NiAu2In in I4/mmm / SevenNet-l3i5 (machine-learned potential) / polycrystalline shear modulus in the Voigt-Reuss-Hill approximation 16.50 GPa / Young's modulus (Voigt–Reuss–Hill average) 47.56 GPa / C11 150.4 GPa / C12 126.4 GPa / C13 124.2 GPa / C33 162.6 GPa
WMo2S4Te2 in Cm / r²SCAN+rVV10 / effective mass of electrons 0.58 m_0
Ru3CuAl8 in C2/m / MS-PBEl / DOS within ~0.4 eV of EF 0.238 states/eV per atom
MgPt5Ga in P4/mmm, As substituting for Ga (As_Ga), 1 in 4 / DFT-r2SCAN / DOS within ~0.4 eV of EF 0.661 states/eV per atom